Computed values

TS4 of Hf-O bond breaking in Hf(OH)3-OHf(OH)3 (HfO2 cluster model) by H3PO4 in water, no further explicit waters, etchant at 1 mol/L, a path on which the metal first binds the new group; at this point: Hf-O forms by ωB97M-V/SMD//B3LYP-D4 -> Hf(central)–O(leaving) Wiberg index 0.58, IAO atomic charge at the Hf centre 1.92 e, partial charge on the leaving oxygen from intrinsic atomic orbital analysis -0.79 e, Wiberg bond index (WBI) for the incipient Hf–O bond 0.08
iridium replacing one molybdenum atom 1.2 Å beneath the silicon-terminated (10-11) face of hexagonal MoSi2 by r²SCAN+rVV10 on rescaled rev-vdW-DF2 geometries (remark: the same calculation in rev-vdW-DF2 missed its lab check on pure metals) -> Ir-for-Mo substitution energy vs. solid iridium and molybdenum -0.38 eV, segregation energy E_seg with respect to the same type of site at a depth of 4.6 Å (negative if this site is favoured) -0.98 eV
amorphous In-Zn mixed oxide with a molar In-to-Zn ratio of 2:1, In atom (with a share of the trapped electrons; neighbours O at 2.10, 2.15 and 2.17 Å; nearest metal In at 2.78 Å; 1.88 Å from the defect) at an O vacancy holding one H (charge -1; as H on metal; the missing O was bonded to 3 In; nearest metals In at 1.7 Å, In at 1.9 Å, In at 2.2 Å, In at 3.3 Å and In at 3.7 Å) by HSE06 on r²SCAN geometries (remark: such values missed their lab check, which had only other elements; a learned potential made the glass; it may ionize in a larger cell; metals trap two of the electrons, and in HSE06 such forms are almost never as stable as charge +1) -> ¹¹⁵In NMR quadrupolar coupling parameter C_Q -313 MHz, ηQ 0.41
trigonal yttrium oxide fluoride, Cr_{Y} by DD-RSH-CAM (remark: less sure for a partly filled d or f shell; the host's gap may be too wide; this method missed its lab check) -> transition level ε(+2/+1) measured from the VBM 1.48 eV, transition level ε(+2/+1) measured down from the CBM 7.04 eV, transition level ε(+1/0) measured from the VBM 3.28 eV, transition level ε(+1/0) measured down from the CBM 5.24 eV, transition level ε(0/-1) measured from the VBM 4.64 eV, transition level ε(0/-1) measured down from the CBM 3.88 eV
amorphous In-Ga-Zn oxide (In:Ga:Zn = 2:1:3), Ga atom (bonded to 4 O at 1.82 to 1.89 Å), defect-free, quenched sample 4 by r²SCAN with semicore states (remark: such values missed their lab check; a learned potential made the glass) -> ⁷¹Ga QCC (C_Q) 19.7 MHz
hydroxylated (1-102)-oriented α-Al2O3 slab with 4.1 singly coordinated and 4.1 bridging OH groups per nm², C atom (bonded to 3 H and C) of intact adsorbed EtSH, coverage 0.82 per nm² by HSE06 ΔSCF on r²SCAN+rVV10 geometries (remark: not checked against measurements; at best metastable, as a reacted form is lower) -> C 1s core-level shift vs. C bonded to 3 H and C in gaseous EtSH -0.73 eV
indium gallium zinc oxide, oxygen recoil atom, layered, Ga/Zn-ordered structure, axes b < a < c, bonded to 1 Ga and 3 In, 182-atom cell at 0 K, kicked along [1 -0.25 -0.31], 65° from pointing at a bonded neighbour, on a line that passes 0.7 Å from the O atom 4.5 Å ahead, one trajectory after a recoil of 13.1 eV by r²SCAN molecular dynamics (remark: may be off, as a trajectory didn't conserve energy well) -> time of maximum potential energy 96.4 fs, recoil atom displacement at peak potential energy 3.76 Å, closest approach between any two gallium atoms in the cell 2.95 Å, closest approach between any gallium atom and any indium atom in the cell 3.21 Å, closest approach between any gallium atom and any oxygen atom in the cell 1.69 Å, closest approach between any gallium atom and any zinc atom in the cell 2.92 Å
elemental silicon, Zn_{Si}, net spin 1 μB at charge -1 and 0 μB at charge -2 by r²SCAN (remark: this level is far from its measurements; such barriers missed their lab check, and real ones can be far lower) -> electron capture barrier Eb (classical, CCD, initial charge state q = -1) 0.13 eV